First-principles data

With GGA-PBEsol, we obtain for Sr2AgCuAs2 (P-6m2) a minimum optical phonon frequency ω_min at the Γ point (imaginary modes negative) of 63.16 cm^-1. With r2SCAN meta-GGA, we obtain for Ta4AlW5 (P4/mmm) (-0.5% biaxial strain in the (001) plane) a DOS near EF (about ±0.2 eV) of 0.674 states/eV per atom, a strain energy Es of 1.104 meV atom⁻¹ and an average in-plane normal stress (+ tensile, − compressive) of -1.977 GPa. Calculations on orthorhombic Ta3Ru4Cu (Pmmm) ([001] axis strained uniaxially by +4.5%) with HSE06 hybrid DFT yield a DOS near EF (about ±0.2 eV) of 0.112 states/eV per atom, a strain energy Es of 26.76 meV atom⁻¹ and a uniaxial stress σ (positive in tension) of 12.59 GPa. With HSE06 hybrid DFT, we obtain for Zr2Si (I4/mcm) (-0.8% biaxial strain in the (001) plane) (remark: without LO-TO splitting) a maximum zone-center phonon frequency (no LO-TO splitting) of 350 cm^-1. With GGA-PBEsol, we obtain for AlB4N5 (Imm2) (remark: doubtful) a hole effective mass (harmonic mean over directions) of 0.955 mₑ. With DFT-LDA, we obtain for kotulskite (palladium monotelluride) (P6_3/mmc) ((0001) biaxial strain, ε = +1%) a minimum optical phonon frequency ω_min at the Γ point (imaginary modes negative) of 66.80 cm^-1. With MACE-MPA-0 (machine-learned potential), we obtain for cubic LiZrPtIn (F-43m) ((001) biaxial strain, ε = +1%) a strain energy Es of 1.839 meV atom⁻¹ and an average in-plane normal stress (+ tensile, − compressive) of 1.689 GPa. Calculations on tetragonal ScZr2HgN (P4/mmm) with SG4 yield a bulk elastic modulus of 148 GPa. With r2SCAN meta-GGA, we obtain for monoclinic La4S2TeSeH4 (C2/m) a static relative permittivity of 15.2. Calculations on tetragonal W5GeSi4 (P4/mmm) with vdW-DF-cx (remark: doubtful) yield a DOS near EF (about ±0.2 eV) of 0.906 states/eV per atom. Calculations on monoclinic SnGe (C2/m) (at 8 GPa) with vdW-DF-cx yield a DOS near EF (about ±0.2 eV) of 0.015 states/eV per atom. With r2SCAN meta-GGA, we obtain for rhombohedral KHCl2 (R-3m) a minimum optical phonon frequency ω_min at the Γ point (imaginary modes negative) of 84.82 cm^-1, a relative permittivity εr (electronic contribution, averaged over directions) of 2.063, a polarization-averaged long-wavelength refractive index of 1.437 and a Δn (ne − no) of 0.178. Calculations on tetragonal MgPdGa (I4mm) with SCAN (remark: doubtful: it includes the strain energy of another functional's geometry) yield a formation energy per atom of -0.63 eV per atom. With HSE06 hybrid DFT, we obtain for monoclinic Pd4AuSn (C2/m) ([001] axis strained uniaxially by -1.5%) a volume of 16.0 Å³/atom. With r2SCAN meta-GGA, we obtain for tetragonal Sc2PN (P4/mmm) a minimum optical phonon frequency ω_min at the Γ point (imaginary modes negative) of -196.1 cm^-1. Calculations on tetragonal In4GeS3 (I4/mmm) (+2% [100] uniaxial strain, lateral dimensions fixed) with r2SCAN meta-GGA yield a minimum optical phonon frequency ω_min at the Γ point (imaginary modes negative) of 36.95 cm^-1.